* SnS-type monolayer of SiGeS2 (Si and S above, Ge and S below), coherent P → −P switching at fixed lattice parameters, s the all-atom path length: r2SCAN+rVV10 (remark: not checked against measurements; the gap closes away from the polar form, so it's sensitive to the k-mesh) total energy at path coordinate s = 0.28 Å referenced to the starting point 186.6 meV per 4-atom cell, total energy at path coordinate s = 0.5 Å referenced to the starting point 558.1 meV per 4-atom cell, total energy at path coordinate s = 0.73 Å referenced to the starting point 733.3 meV per 4-atom cell, total energy at path coordinate s = 1.02 Å referenced to the starting point 440.7 meV per 4-atom cell, total energy at path coordinate s = 1.26 Å referenced to the starting point 521.7 meV per 4-atom cell, total energy at path coordinate s = 1.53 Å referenced to the starting point 776.7 meV per 4-atom cell